Calculated properties

According to a mean-field microkinetic model on optB88-vdW//rev-vdW-DF2 (worse than guessing on published processes), thermal ALD of CuAl2 on Al/Cu-terminated θ-CuAl2(101) from Cu(hfac)(cod), then Al(CH3)3, then H2 (doses: 10 Pa for 2 s then 100 Pa for 10 s then 100 Pa for 10 s, with 5 s purges, cod: 1,5-cyclooctadiene, hfac: hexafluoroacetylacetonate) (remark: this model missed its lab check; the precursor already loosens a ligand as it lands; the model has no sink for the precursor's carbon, so any that stays limits growth; saturation is unsure, as dense layers rebuild the surface; the cycles deposit an excess of the co-reactant's metal, with solid Al2O3 favoured; the co-reactant alone keeps depositing its own metal; not yet steady) has a net Al deposition per ALD cycle at 400 °C of 2.8 atoms/nm² and a net Cu deposition per ALD cycle at 400 °C of 0.062 atoms/nm². At the level of a mean-field microkinetic model on rev-vdW-DF2 (worse than guessing on published processes), the Ni(iPr-dad)2/purge/Al(C2H5)3/purge thermal ALD sequence for NiAl on NiAl(100) (Al termination) (doses: 10 Pa for 2 s then 100 Pa for 10 s, with 5 s purges, iPr-dad: 1,4-diisopropyl-1,4-diazabutadiene) (remark: this model missed its lab check; the model has no sink for the precursor's carbon, so any that stays limits growth; the cycles deposit an excess of the co-reactant's metal, with solid C favoured; the co-reactant alone keeps depositing its own metal) shows a net Al deposition per ALD cycle at 200 °C of 1.1 atoms/nm², a net Ni deposition per ALD cycle at 200 °C of 0.00 atoms/nm², a net Al deposition per ALD cycle at 300 °C of 260 atoms/nm² and a net Ni deposition per ALD cycle at 300 °C of 0.00 atoms/nm². At the level of a mean-field microkinetic model on RPBE//rev-vdW-DF2 (worse than guessing on published processes), thermal ALD of Ni2Al3 on Al-terminated Ni2Al3(10-11) from NiCp2, then Al(CH3)3, then H2 (doses: 10 Pa for 2 s then 100 Pa for 10 s then 100 Pa for 10 s, with 5 s purges) (remark: this model missed its lab check; the model has no sink for the precursor's carbon, so any that stays limits growth; no growth of Ni2Al3, with solid C favoured; that may be false, as this functional puts deposition too far uphill) shows a net Al deposition per ALD cycle at 200 °C of 0.00 atoms/nm² and a net Ni deposition per ALD cycle at 200 °C of 0.00 atoms/nm². According to a mean-field microkinetic model on optB88-vdW//rev-vdW-DF2 (worse than guessing on published processes), thermal ALD of CuAl on Al/Cu-terminated η2-CuAl(001) (axes b < c < a) from Cu(P(CH3)3)Cp, then Al(CH3CH(CH2)CH3)3 (doses: 10 Pa for 2 s then 100 Pa for 10 s, with 5 s purges) (remark: this model missed its lab check; the precursor already loosens a ligand as it lands; the model has no sink for the precursor's carbon, so any that stays limits growth; unlimited, CVD-like growth from an endless supply of gas, off the film's composition, with solid C favoured; the amount may depend on the film's assumed reach; the co-reactant alone keeps depositing its own metal) has a net Al deposition per ALD cycle at 300 °C of 1e+06 atoms/nm² and a net Cu deposition per ALD cycle at 300 °C of 31 atoms/nm². According to a mean-field microkinetic model on optB88-vdW//rev-vdW-DF2 (worse than guessing on published processes), thermal ALD of RuAl on Al-terminated RuAl(100) from RuCp2, then Al(C2H5)3 (doses: 10 Pa for 2 s then 100 Pa for 10 s, with 5 s purges) (remark: this model missed its lab check; the model has no sink for the precursor's carbon, so any that stays limits growth; the cycles deposit an excess of the co-reactant's metal, with solid Al4C3 favoured; the co-reactant alone keeps depositing its own metal) has a net Al deposition per ALD cycle at 300 °C of 9500 atoms/nm² and a net Ru deposition per ALD cycle at 300 °C of 0.11 atoms/nm².